Calculated properties

According to r2SCAN, RhRb₂H₅ (P4₂nm) has a formation energy of -0.2 eV/atom.
At the DD-r2SCANH with spin-orbit coupling level, Cu₄AgLuS₄ (P2/c) shows an excess of the least direct gap over the band gap by DD-r2SCANH of 0.06 eV.
According to r2SCAN, FeGeP2 (Pna21) has a volume of 19 Å³/atom.
According to r2SCAN+rVV10, Cs2PbSnI6 (Fm-3m) has a volume of 48 Å³/atom.
According to r2SCAN, chromatite (calcium chromate(VI)) has a computed gap's slope with the logarithm of the volume of 0.61 eV, a gap's slope with pressure of -7.8 meV per GPa and a computed least direct gap's slope with the logarithm of the volume of 0.61 eV.
At the r2SCAN+U level, Cs2CeInI6 (Fm-3m) (remark: the magnetic order is undecided) shows a magnetic moment of 0.0 μB/atom.
According to r2SCAN, FeBiO₄ (P2/c) has a formation energy of -1.2 eV/atom.
At the r2SCAN+rVV10 level, dicesium uranium hexachloride (P-3m1) (remark: the magnetic order is undecided) shows a magnetic moment of 0.2 μB/atom.
At the HSE06 level, ferrielectric copper indium phosphorus sulfide shows a computed least direct gap of 2.65 eV.
At the r2SCAN+U level, delafossite platinum cobalt oxide shows a formation energy of -1.0 eV/atom.
At the optB86b-vdW level, La₂TeI₂ (R-3m) shows a depth of a free layer's highest filled level below the vacuum's of 3.93 eV, a step in the vacuum level across a free layer of 0.00 eV, a computed excess of a free layer's band gap over the crystal's of 0.00 eV, a net moment of a free layer of 0 μB per nm² and an exfoliation energy of 15.7 meV/Å².
At the r2SCAN+U level, yttrium nickelate (C2/m) shows a formation energy of -2.5 eV/atom.